DFT results

Formula & Symmetry & Theory & Remark & Result \\
\hline
BaAlGaSe4 & Ama2 & r2SCAN & - & a 11.48 Å; unit-cell parameter b 11.44 Å; cell length c 6.251 Å; D$_{calc}$ 4.449 g/cc; mean nearest-neighbour (NN) spacing 2.540 Å; distance from gallium to the closest atom in its first coordination shell 2.402 Å \\
Nb6TaZn & I4/mmm & PBEsol & without LO-TO splitting & highest phonon wavenumber at q = 0 (without LO–TO splitting) 221 cm-1 \\